Au on B's site in BN [F-43m] (in the growth that favours it most, with chemical potentials relative to the elements of 0 eV for Au and -1.6 eV for B) was studied in r2SCAN with HSE06 band edges (remark: not converged with the cell's size; not checked against measurements), where its E_f(q = +1, EF = E_VBM) equals 11.37 eV, its E_f(q = 0, EF = E_VBM) equals 13.26 eV, its E_f(q = -1, EF = E_VBM) equals 16.23 eV, its E_f(q = -2, EF = E_VBM) equals 20.13 eV and its ΔHf (EF = E_VBM + Eg/2) equals 13.26 eV. The band of the antisymmetric C-H stretch of CH3 bonded to N (the lower in wavenumber of 2 such; 7 modes per cell) at the reacting site after the step Mg-O-H* + Hf(NMe2)4 → Mg-O-Hf(NMe2)3* + HNMe2 (earlier: MgCp2 binds at O-H and loses Cp as CpH, then H2O replaces the grafted group's Cp with OH, releasing CpH) on α-cristobalite SiO2(101) with 4.9 single silanols per nm² (1.6 nm² cell) was studied in rev-vdW-DF2 (remark: not checked against measurements; the product may have lower forms), where its IR intensity per cell with the field normal to the surface equals 69 km/mol. The C_O-S_O associate in monoclinic hafnium(IV) oxide (charge +1, spin 1/2, on the O site with 3 Hf at a mean 2.08 Å and the O site with 3 Hf at a mean 2.08 Å, about C1 symmetry, nucleus: O with 3 Hf at 2.04 to 2.16 Å, 3.93 Å from the atom with the most spin) was studied in PBEsol on HSE06 geometries, where its isotropic part of the ¹⁷O hyperfine tensor equals -5.07 MHz, its anisotropic ¹⁷O hyperfine coupling constant b (A∥ = a + 2b) equals -4.43 MHz, its eQV_zz/h at the ¹⁷O nucleus equals 0.68 MHz and its Voronoi spin population of the atom equals 0.029 electrons. Within optB88-vdW on rev-vdW-DF2 geometries, an ordered monolayer of the thiol C12H26S (R-SH → RS* + H*, R = dodecyl, H* on a surface anion) on clean (1-102) facet of α-phase Al2O3 (remark: not checked against measurements; a small difference, which magnifies errors) is found to have an energy change per molecule added on taking the packing density from 2.74 to 4.11 per nm² (negative if energy is released) of -3.3 eV. The reaction Hf-O + NH3 → Hf-NH2 + H-O of one molecule with one Hf-O bond in non-crystalline Hf2Si2O5N2 (arithmetic mean across 3 typical bonds) was studied in r2SCAN on r2SCAN+rVV10 geometries (remark: the same calculation in r2SCAN+rVV10 missed its lab check on reaction energies; a learned potential made the glass; the search is unsure in glasses with a metal; at some sites the attacked bond doesn't fully break), where its reaction energy ΔE referenced to the isolated molecule and the bare glass, negative if favorable equals 1.44 eV. Within rev-vdW-DF2, the bond-breaking step CH3CH2I* → CH3CHI* + hydrogen adatom on molybdenum (110) with a preadsorbed CH2CHCH2 density of 2.7 nm⁻² (supercell area of 1.12 nm²) (remark: this method missed its lab check on clean surfaces' barriers; the barrier may be too high, as the path starts above the reactants' lowest state; a reactant or product has no intact minimum; further bonds break past the saddle) is found to have an activation energy from the adsorbed reactant of 0.86 eV. the reaction of the SiO2 model cluster Si(OSiH3)2(OH)-OH with two molecules of HF in water that breaks the Si–O bond (reactants plus 3 explicit H2O, preformed etchant complex conc. 1 M, associative mechanism) was studied in ωB97M-V/C-PCM//B3LYP-D4 (remark: this method missed its lab check), where its free energy of the pre-reaction complex with respect to the isolated reactants at 25 °C equals 39.2 kJ mol⁻¹, its Gibbs free energy of the first transition state (Si-F bond formation and H transfer) relative to the separated reactants at 25 °C equals 69.9 kJ mol⁻¹, its Gibbs energy change from the separated reactants to the first intermediate (adduct) at 25 °C equals 53.0 kJ mol⁻¹, its second-intermediate free energy referenced to the free reactants (adduct, 25 °C) equals 29.4 kJ mol⁻¹, its G(TS3, Si-O breaking) − ΣG(isolated reactants) at 25 °C equals 34.3 kJ mol⁻¹ and its product-complex free energy at 25 °C, referenced to the free reactants equals 9.2 kJ mol⁻¹. Within r2SCAN+rVV10, the reaction La-O + HCl → La-Cl + H-O of one molecule with one La-O bond in amorphous LaAlO3 (at one 2.43 Å bond picked as typical, with the attacked La bonded to 8 O, and the leaving O to 4 La at angles of 103°, 105° and 110° to the bond) (remark: a learned potential made the glass; the molecule falls apart with no barrier; the attacked bond doesn't fully break) is found to have a calculated Γ-point electronic gap of the cell in the reaction's final state of 4.03 eV. The band of the Ru-C stretch of CH bonded to two C and Ru (mixed with the skeletal bend at CH bonded to two C and Ru; the higher in wavenumber of 2 such; one mode per cell) at the reacting site after the step RuCp2 → Ru(C5H5)* + C5H5* on bare (0001)-oriented Ru (1.0 nm² surface cell) was studied in r2SCAN+rVV10 (remark: the product may have lower forms), where its mean length of the bonds involved in the stretch equals 2.172 Å, its Cartesian harmonic force constant k coupling the two atoms along their bond equals 5.2 eV/Å² and its relative weight of the specified vibration in the band equals 47 %. Within r2SCAN, the point defect As_Ge in rutile germanium(IV) oxide (M_tot = 1 μ_B at q = 0, M_tot = 0 μ_B at q = -1) (remark: one charge is never the lowest (negative U); one charge would lose its carrier to a band; such barriers missed their lab check, and real ones can be far lower) is found to have a classical barrier to electron trapping by the defect in charge state 0, from configuration-coordinate curves of 0.25 eV and a height of the crossing point above the initial-state minimum in the configuration coordinate diagram, hole capture at q = -1 of 0.61 eV. A Si atom (bonded to 1 S at 2.18 Å and 3 Si at 2.33 to 2.41 Å; bonded to the added S; 0.8 Å into the Si from the interface) at a Si dangling bond (backed by three Si, a model of the Pb1 centre) with added S (charge +1; at the interface) in a stack of SiO2 on (001) silicon was studied in HSE06 (remark: one small model of the interface), where its ground-state IAO charge of Si equals 0.11 e. Within HSE06 ΔSCF, a Si atom (bonded to 3 O at 1.62 to 1.67 Å and 1 Si at 2.48 Å; 1.4 Å from the defect's centre; 4.4 Å into the amorphous SiO2 from the interface) at an O vacancy (charge 0; 5.4 Å into the amorphous SiO2 from the interface) in a stack of heterostructure of SiO2 on 4H-SiC with (1-100) substrate orientation (remark: atoms' shifts narrowly missed their lab check; one small model of the interface; the frozen core made Si's shifts 12% too large in test molecules) is found to have a defect-induced shift in the Si 2p binding energy of the same atom of -0.64 eV. subsurface interstitial B under the Ni-terminated δ-Ni2Si(100) surface (b < a < c setting, B coverage 1.9 nm⁻², lowest-energy site 2.15–4.3 Å deep) was studied in rev-vdW-DF2 (remark: a host atom moved far off its site; metastable, as a structure with a displaced host atom lies lower), where its lowest of the three B normal-mode frequencies in a rigid host equals 370 cm-1, its B vibrational frequency (second highest of three modes, frozen lattice) equals 386 cm-1 and its largest of the three boron vibration frequencies in the rigid-lattice approximation equals 545 cm-1. An O atom (bonded to 2 In and 1 Ga at 1.82 to 2.17 Å) in amorphous In-Ga oxide (In:Ga = 1:2) (defect-free, quenched sample 6) was studied in LAK on r2SCAN geometries (remark: such values missed their lab check; a learned potential made the glass; the sign means little, as η is near 1), where its oxygen-17 quadrupolar coupling C_Q equals -4.62 MHz. A Cl atom (in Cl3Hf; bonded to Hf, and to In of the surface) of reacted HfCl4 (split into Cl3Hf (on In and O) and Cl (on In)) on hydroxylated bixbyite In2O3(111), with 3.4 bridging OH per nm² (coverage 0.56 per nm²) was studied in PBEsol ΔSCF on r2SCAN+rVV10 geometries (remark: its lab check passed, but had no case like this; other products may be lower), where its Cl 2p3/2 binding energy (referenced to the vacuum level of the adsorbate-free surface, calibrated to one measured line) equals 202.74 eV. Within RPBE on rescaled rev-vdW-DF2 geometries, a layer of atomic N on stepped Ir(211) (5.5 N/nm²) (remark: the same calculation in rev-vdW-DF2 missed its lab check on pure metals; metastable, as a structure with two adatoms bonded lies lower) is found to have a reaction energy per N atom for NH3(g) → N* + 3/2 H2(g), negative if exothermic of 0.90 eV. gaseous WF6(NHMe2) (name: (dimethylamine)hexafluorotungsten) was studied in G0W0@ωB97X-D3(BJ)//ωB97X-D3(BJ) (remark: not checked against measurements), where its electron binding energy of occupied level 13, numbered downward from the highest with degenerate levels taken together equals 16.5 eV, its electron binding energy of occupied level 14, numbered downward from the highest with degenerate levels taken together equals 16.6 eV, its electron binding energy of occupied level 15, numbered downward from the highest with degenerate levels taken together equals 17.1 eV, its electron binding energy of occupied level 16, numbered downward from the highest with degenerate levels taken together equals 17.5 eV, its electron binding energy of occupied level 17, numbered downward from the highest with degenerate levels taken together equals 17.8 eV and its electron binding energy of occupied level 18, numbered downward from the highest with degenerate levels taken together equals 18.1 eV. An O atom (neighbours Ga at 1.90 Å (which has 4 O), Ga at 2.02 Å (5 O), Zn at 2.06 Å (4 O), Zn at 2.12 Å (4 O); 3.36 Å from the defect) at an O vacancy (charge +2; the missing O was bonded to 1 Ga and 2 Zn; nearest metals Zn at 1.8 Å, Zn at 1.8 Å, Ga at 2.9 Å, Zn at 3.1 Å and Zn at 3.5 Å) in amorphous Ga-Zn mixed oxide with a molar Ga-to-Zn ratio of 1:5 was studied in r2SCAN (remark: such values missed their lab check; a learned potential made the glass), where its oxygen-17 quadrupolar coupling C_Q equals 3.16 MHz and its quadrupolar asymmetry parameter ηQ equals 0.52. a coherent, periodic (111) multilayer of perovskite-phase CaTiO3 and CaHfO3 (stress-free P21/c phase, 1/1 cation-plane repeat, referred to the pseudocubic cell with a ≤ b ≤ c) was studied in PBEsol on r2SCAN+rVV10 geometries (remark: not checked against measurements), where its average Born effective charge of Ca along the a axis equals 2.39 e, its mean Born effective charge Z*bb of Ca equals 2.45 e, its average c-axis Born charge of calcium equals 2.45 e, its average Born effective charge of Hf along the a axis equals 6.15 e, its mean Born effective charge Z*bb of Hf equals 6.17 e and its average c-axis Born charge of hafnium equals 6.17 e. An O atom (bonded to 3 Ga and 1 Zn; 3.28 Å from the defect) at interstitial H (charge -1; as H on metal; nearest metals Ga at 1.6 Å, Zn at 2.0 Å, Ga at 3.1 Å, Zn at 3.1 Å and Zn at 3.2 Å) in amorphous Ga-Zn mixed oxide with a molar Ga-to-Zn ratio of 5:1 was studied in HSE06 on r2SCAN geometries (remark: such values missed their lab check; a learned potential made the glass; usually not the lowest form at this charge; includes a lasting rearrangement of the glass; the sign means little, as η is near 1), where its oxygen-17 quadrupolar coupling C_Q equals 3.06 MHz. Within r2SCAN, a Zn atom (bonded to 4 O; 3.64 Å from the defect) at an O vacancy holding one H (charge +1; as H on metal; the missing O was bonded to 4 Zn; nearest metals Zn at 1.9 Å, Zn at 2.0 Å, Zn at 2.1 Å, Zn at 3.1 Å and Zn at 3.1 Å) in amorphous In-Zn mixed oxide with a molar In-to-Zn ratio of 1:5 (remark: such values missed their lab check; a learned potential made the glass) is found to have a ⁶⁷Zn NQCC (C_Q) of 29.1 MHz and a quadrupolar asymmetry parameter ηQ of 0.03. The point defect Cl_P in zinc-blende indium monophosphide (charge state 0, optimized geometry with off-center Cl, similar to an interstitial-vacancy complex) was studied in HSE06 (partly with r2SCAN force constants) + T-matrix and Boltzmann transport (remark: the same calculation in r2SCAN missed its lab check; rough, as an atom is too loosely held to be harmonic), where its κ_lat(300 K) at a defect concentration of 1×10¹⁷ cm⁻³ equals 69.7 W/(m K), its phononic thermal conductivity at 300 K with 1 × 10¹⁸ defects per cubic centimeter equals 58.7 W/(m K), its κph (T = 300 K, n_def = 1 × 10¹⁹ cm⁻³) equals 35.3 W/(m K) and its lattice thermal conductivity (LTC) with 1 × 10^20 defects/cm^3 at T = 300 K equals 14.1 W/(m K). Within DD-r2SCAN, the point defect Ni_i in zinc-blende gallium monoarsenide [F-43m] (lowest-energy configuration for each charge state) is found to have a lowest eigenvalue of the elastic dipole tensor in charge state 0 (positive for lattice expansion) of 2.3 eV, a median of the three elastic dipole tensor eigenvalues for the defect with charge 0 (positive when the crystal tends to expand) of 2.3 eV and a largest principal value of the elastic dipole tensor in charge state 0 (positive for lattice expansion) of 5.3 eV. An F atom (in F5Ta; bonded to Ta; F-Ta 1.83 Å) of reacted TaF5 (turned into ClF5Ta (with Cl from the slab, on Si)) on Cl/Si(100)-(2×1) (1 ML, one Cl per dimer atom) (at a coverage of 0.85/nm²) was studied in r2SCAN on r2SCAN+rVV10 geometries (remark: other products may be lower), where its ground-state q_Bader(F) equals -0.59 e, its Bader charge on core-ionised F, counting the hole's positive charge equals 0.08 e and its screening electrons gained by the adsorbate with the core hole (Bader count, which overstates charge transfer) equals 0.23.